First-principles data

ErUN2 (No. 123) / r2SCAN meta-GGA (remark: 4f moments left out) / largest atomic moment: 1.46 μB / magnetisation: 0.00 T / size of the spin polarisation at Fermi level: 0.00 % / lead of parallel spins over the best other order: -59 meV per magnetic atom
BaNiF4 (No. 36) / r²SCAN+U / largest atomic moment: 1.73 μB / magnetisation: 0.00 T / lead of parallel spins over the best other order: -30 meV per magnetic atom; vs measured: ordered moment 1.96 μB (orthorhombic, for Ni, 4.2 K)
Sr3Zr2O7 (No. 68) / r²SCAN+rVV10 / elongation of the equilibrium shape: 1 / flatness of the equilibrium shape: 1.191 / share of the equilibrium shape on its main form of face: 39 % / mean surface energy of the equilibrium shape: 1.14 J/m² / formation energy of a 5 nm particle: -3.391 eV per atom / sphericity of the equilibrium shape: 0.88
(101) Ge5Te4S surface (No. 44) / r²SCAN+rVV10 / surface energy: 0.33 J/m2
(01-18) Hg2In2S surface (No. 166) / r²SCAN+rVV10 / surface energy: 0.53 J/m2
(210) B2 OsAl surface / r2SCAN meta-GGA / work function: 4.56 eV
InI2Br (No. 1) / r²SCAN+rVV10 / shear modulus: 8 GPa / Young's modulus: 20 GPa
Ca2Pt2Si (Fdd2), neutral Pt vacancy / r2SCAN meta-GGA / change of the net moment by a vacancy: 0.00 μB
(10-14) CsYSe2 surface (No. 166) / r2SCAN meta-GGA / surface energy: 0.31 J/m2
Ti6CN (No. 163) / r2SCAN meta-GGA / surface energy of the lowest termination of the easiest face: 2.11 J/m² / work function of the lowest termination of the easiest face: 3.98 eV
KLaSiSe4 (P21) / r²SCAN+rVV10 / net magnetic moment: 0.00 μB/atom
Co2PdNb4Se12 (C2/m), (20-1) surface, no spin / r²SCAN+rVV10 / work function: 5.49 eV
SnTaO3 (No. 5) / r2SCAN meta-GGA / formation energy: -2.36 eV/atom
(001) Ba3Cu2O6 surface (No. 139) / r2SCAN meta-GGA (remark: on (001), next to O) / energy of H2's fragments side by side in r2SCAN: -4.06 eV
Mg2CdZn2Se5 (No. 44) / r²SCAN+rVV10 / volume: 25.0 Å³/atom
Sr3Sc4O9 (R3) / r²SCAN+rVV10 / elongation of the equilibrium shape: 1.04 / sphericity of the equilibrium shape: 0.92